Crystal, Symmetry, Theory, Incompressibility [GPa]
TiPt2, #63, MACE-MPA-0 (machine-learned potential), 197